Simulation summary

Q: What does GGA-PBEsol give for mercury magnesium selenide (Hg₃MgSe₄) (R3m)?
A: The B_0 is 50 GPa.